Simulation summary

crystal & case & functional & remark & stable charge q between the valence and conduction band edges of a-In2O3 [e] \\
\hline
an O vacancy near the interface of amorphous HfO2 on amorphous In2O3 & 5.4 Å into the amorphous HfO2 from interface 1 & HISS & one site in one model; shallow levels aren't counted; a nearby site is lower; a lower state of another sort isn't counted; a lower structure may be missing & 2 \\